HSE06 gives a Si dangling bond (backed by three Si, a centre of the Pb family) near the interface of (110) silicon with a SiO2 overlayer (at a depth of 0.8 Å in the Si from interface 2) (remark: one site in one model; this method failed its lab check) a transition level above valence band of Si (+1/0) of 0.16 eV, a transition level below conduction band of Si (+1/0) of 0.96 eV, a transition level above valence band of amorphous SiO2 (+1/0) of 3.76 eV and a transition level below conduction band of amorphous SiO2 (+1/0) of 3.71 eV.
HSE06 gives an O vacancy near the interface of HfO2/SiO2 on Si(110) (1.6 Å into the amorphous SiO2 from interface 2, the first interface of SiO2 with HfO2, at a site bonded to 2 Si) (remark: one site in one model; one charge is only metastable; not converged with the cell's size; this method missed its lab check) a transition level above valence band of Si (+1/0) of -2.36 eV, a transition level below conduction band of Si (+1/0) of 3.48 eV, a transition level above valence band of amorphous SiO2 (+1/0) of 1.30 eV, a transition level below conduction band of amorphous SiO2 (+1/0) of 6.17 eV, a transition level above valence band of amorphous HfO2 (+1/0) of 0.50 eV and a transition level below conduction band of amorphous HfO2 (+1/0) of 5.06 eV.
HISS predicts that interstitial H near the interface of Si4O5N2 on Si(001) (0.5 Å into the Si from interface 2, bonded to 1 N at charge +1, bonded to 1 Si at charge -1) (remark: one site in one model; its depth differs with its charge; the same calculation in HSE06 missed its lab check) has a transition level above valence band of Si (+1/-1) of 1.37 eV.
r²SCAN predicts that interstitial H near the interface of HfO2 on Si(001) (0.6 Å into the Si from interface 1, the upper (001) face of Si against HfO2, bonded to 1 O at charge +1, bonded to 1 Hf + 1 Si at charge -1) (remark: one site in one model; a metastable level in HSE06; the same calculation in HSE06 missed its lab check) has a transition level above valence band of Si (0/-1) of 0.24 eV.